compound  space group  system  method  remark  result
cadmium fluoride (110) [Fm-3m]/CuBS2(101) [I-42d]  -  -  r²SCAN+rVV10 with HSE06 band edges  -  valence offset (film less substrate) -3.36 eV; conduction offset (film less substrate) -0.869 eV
Zr3P  I-4  (001) surface  DFT (r2SCAN)  -  surface energy 1.85 J/m2
Fm-3m LiCl(100) on Cmcm BaZnOS(011)  -  -  r²SCAN+rVV10 with HSE06 band edges  -  valence offset (film less substrate) -2.52 eV; conduction offset (film less substrate) 1.99 eV
Pmc21 ScAlN2(100) [wurtzite (11-20)] on Cm ScAl3N4(010) [wurtzite (11-20)]  -  -  r²SCAN+rVV10  -  work of separation 1.85 J/m²; shortest distance across 1.82 Å; interface dipole 1.08 eV
strontium fluoride (110) [Fm-3m]/magnesium silicon arsenide (101) [I-42d]  -  -  r²SCAN+rVV10 with HSE06 band edges  -  valence offset (film less substrate) -5.01 eV; conduction offset (film less substrate) 2.30 eV
scandium monosilicide in contact with beryllium telluride (110)  -  -  r²SCAN with HSE06 band edges  this method failed a lab check: a barrier's change between two contacts on one III–V crystal; this method failed a lab check: a barrier's change between two nitrides or other such compounds on Si or Ge  electron barrier 1.43 eV; hole barrier 0.978 eV
MgAl2Te4  Fd-3m, #227  -  HSE06 with spin-orbit coupling where it matters, over all directions  -  electron effective mass 0.31 m_e
Lu2Mo4Ga3C3 i-MAX phase  -  -  DFT (r2SCAN)  -  volume 14.4 Å³/atom
film of magnesium chloride (0001) [P-3m1] on thorium disulfide (100) [Pnma], fit 2  -  -  r²SCAN+rVV10  -  work of separation 0.164 J/m²; shortest distance across 3.32 Å; interface dipole -0.0589 eV
Mn2FeB2  I-4m2, #119  double counting: fixed, kelvin: 600  r²SCAN+DMFT at 600 K with a fixed double counting, paramagnetic  -  paramagnet's gap by DMFT 0.0 eV
Pm-3m ScPt(110) on Fm-3m HgF2(110)  -  -  r²SCAN+rVV10  this method failed a lab check: work of separation  work of separation 4.98 J/m²
yttrium oxyfluoride (0001) [R-3m]/AlGa3N4(010) [Cm] [wurtzite (11-20)]  -  -  r²SCAN+rVV10 with HSE06 band edges  -  valence offset (film less substrate) -1.96 eV; conduction offset (film less substrate) 0.967 eV
Ta3W2SiB2(111) surface  I4cm, #108  -  DFT (r2SCAN)  -  surface energy 3.27 J/m2
aluminum nitride (10-10) [P63mc]/manganese(II) fluoride (100) [P42/mnm]  -  -  r²SCAN+rVV10 with HSE06 band edges  -  valence offset (film less substrate) 0.323 eV; conduction offset (film less substrate) 1.15 eV
Tc4N  P2/m, #10  -  DFT (r2SCAN)  -  magnetic moment 0.00 μB/atom
antimony in contact with germanium(001)  -  -  r²SCAN with HSE06 band edges  -  electron barrier 0.421 eV; hole barrier 0.232 eV
film of indium(101) [I4/mmm] on boron subarsenide (10-11) [R-3m]  -  -  r²SCAN+rVV10  -  shortest distance across 2.26 Å; interface dipole -1.82 eV
lithium in contact with aluminum phosphide (001)  -  -  DFT (r2SCAN)  -  interface energy -1.59 J/m²
barium fluoride (110) [Fm-3m]/RbTmS2(10-14) [R-3m]  -  -  r²SCAN+rVV10 with HSE06 band edges  4f levels left out  valence offset (film less substrate) -5.21 eV; conduction offset (film less substrate) 0.443 eV
Pm-3m LaZn(110) on F-43m BP(110)  -  -  r²SCAN+rVV10 with HSE06 band edges  this method failed a lab check: a barrier's change between two metals on one substrate  electron barrier 1.38 eV; hole barrier 0.570 eV
1L molybdenum ditelluride in contact with rhodium(111)  -  -  r²SCAN+rVV10 with HSE06 band edges  this method failed a lab check: a barrier's change between two contacts, against spectra  electron barrier 0.802 eV; hole barrier 0.574 eV
Hf(0001) on LiYF4(112) (scheelite structure)  -  -  r²SCAN+rVV10 with HSE06 band edges  -  electron barrier 3.28 eV
Fe11Co7Al2  P-4m2  -  DFT (r2SCAN)  -  magnetic moment 1.99 μB/atom
film of PtIn2(111) [Fm-3m] on zinc selenide (110) [F-43m]  -  -  r²SCAN+rVV10  -  shortest distance across 2.56 Å; interface dipole -0.773 eV